First-principles data

Compound & Symmetry & System & Method & Remark & Result & observed \\
\hline
CoIrSi2 & P21 & (001)-oriented surface, 13.7 Å film & MACE-MPA-0+D3(BJ) (machine-learned potential) & - & surface formation energy 2.57 J/m^2 & - \\
half-Heusler BiPtDy & - & (110)-oriented surface, 4.7 Å film & DFT (PBEsol) & - & net magnetic moment μ 1.59 Bohr magnetons per atom & - \\
Hf2P2S & P-3m1 & - & DFT (PBE) & - & lattice parameter along the a axis 3.913 Å; unit cell dimension c 7.245 Å; ρ_calc 7.795 g/cm^3; mean nearest-neighbor separation 2.598 Å; shortest interatomic distance 2.539 Å & - \\
InScY2N4 & R3m & neutral Sc-on-In antisite defect (Sc_In), 32-atom cell, from the pure elements & DFT (LDA) & doubtful: it includes the strain energy of another functional's geometry & formation energy E_f -4.30 eV & - \\
SnAlSrH & P3m1 & - & SCAN & doubtful: it includes the strain energy of another functional's geometry & E_form -0.54 eV atom⁻¹ & - \\
NiCoRu & P21/m & (010)-oriented surface, 5.1 Å film & vdW-DF & - & WF 4.16 eV & - \\
Sn2In2Au & Aea2 & - & DFT (PBEsol) & - & electronic DOS in a window of about ±0.4 eV centered on the Fermi energy 0.408 states/eV per atom & - \\
rutile tungsten dioxide & P42/mnm & (100)-oriented surface, 12.3 Å film & DFT (PBE) & - & WF 5.91 eV & WO2 (P21/c): work function 4.95 eV \\
Si5GeN8 & R-3m & - & DFT (PBE) & - & largest normal-mode wavenumber at the simulation cell's Brillouin-zone center 908.0 1/cm; ΔH_mix relative to Ge3N4 (Fd-3m) and Si3N4 (Fd-3m) 38.64 meV per atom & - \\
PdNiSi & P-62m & (10-10) surface, 10.6 Å film & DFT (PBE) & - & electronic DOS in a window of about ±0.2 eV centered on the Fermi energy 0.344 states/eV per atom & - \\
Ta5Nb & P2/m & (100) surface, 5.7 Å film & PET-OMat-S (machine-learned potential) & - & surface formation energy 2.57 J/m^2 & - \\
nonacobalt octasulfide & I4/mmm & neutral Co-on-S antisite defect (Co_S) (4-fold site), 34-atom cell & DFT (PBE) & - & average nearest-neighbor outward relaxation at the defect site 0.087 Å; displacement d_max of the most displaced host atom 0.087 Å & - \\
TiHf3O8 & P-43m & neutral missing O atom (v_O) (4-fold site), 24-atom cell, from the pure elements & DFT (PBEsol) & - & formation energy E_f 5.86 eV & - \\
rock-salt ZnO & Fm-3m & - & DFT (PBE) & - & E_form -1.27 eV atom⁻¹ & ZnO (wurtzite, P63mc): formation enthalpy -83.17 kcal/mol \\
AlScN2 & C2/m & neutral Al-on-Sc antisite defect (Al_Sc) (site 1 of 2), 24-atom cell, from the pure elements & r2SCAN+D3(BJ)-ATM & - & formation energy E_f 1.46 eV & - \\
Mg2SSe & P3m1 & As incorporated on the S sublattice (As_S) (site 1 of 2), 1 in 8 & DFT (r2SCAN) & - & net spin magnetisation per cell 1.001 μ_B; maximum spin magnetic moment on a single atom 0.324 μ_B & - \\
MgCaLi4Si2 & R3m & (11-20)-oriented surface, 11.2 Å film & r2SCAN+D4 & - & ionization potential 3.68 eV & - \\
SnSi3 & P-4m2 & neutral Sn-on-Si antisite defect (Sn_Si) (next to 2 Si and 2 Sn), 32-atom cell & DFT (PBEsol) & - & average nearest-neighbor outward relaxation at the defect site 0.168 Å; displacement d_max of the most displaced host atom 0.174 Å & - \\
Ga4Sb3As & P-43m & - & CHGNet 0.3.0 (machine-learned potential) & - & polycrystalline shear wave velocity 1.122 km s⁻¹; Debye temperature derived from elastic moduli 124.3 K & - \\
AlSb2BiTe5 & P3m1 & neutral missing Te atom (v_Te) (site 3 of 5), 36-atom cell & rev-vdW-DF2 & - & electronic DOS in a window of about ±0.4 eV centered on the Fermi energy 0.421 states/eV per atom & - \\
IrO2 & P42/mnm & (001) surface, 9.5 Å film & MACE-MPA-0 (machine-learned potential) & - & surface formation energy 2.20 J/m^2 & - \\
Heusler TiRu2Al & Fm-3m & (110) surface, 8.5 Å film & DFT (PBE) & - & electronic DOS in a window of about ±0.2 eV centered on the Fermi energy 0.698 states/eV per atom & - \\
Ga2TeSe & R3m & atomically thin sheet, 2 layers & DFT (PBE) & - & electron band mass 0.14 m0 & - \\
chalcopyrite lithium indium telluride & - & (110)-oriented surface, 11.5 Å film & HSE06@PBE & - & E_vac − E_CBM 3.73 eV & - \\